* rutile SnO2 (P42/mnm), interstitial Ag, in the lowest form on its migration path: r2SCAN (remark: not checked against measurements) relaxation volume in charge state +1 with the Fermi level at the valence band maximum 13.2 Å3, defect relaxation volume in charge state +1 at EF = E_CBM 21.8 Å3
* 4H-SiC, complex of a S dopant on a C site and an As dopant on a Si site (S_C–As_Si), in its lowest form at each charge: HSE06 (remark: the pair may not be bound; not checked against measurements) relaxation volume in charge state +2 with the Fermi level at the valence band maximum 13.2 Å3, defect relaxation volume in charge state +2 at EF = E_CBM 13.9 Å3, gradient of formation energy against tensile biaxial strain, (001) plane, charge +2, p-type limit (EF at VBM) -393 meV/%, dE_f/dε (uniaxial stress ∥ [100], tensile ε > 0, q = +2, EF = E_VBM) -156 meV/%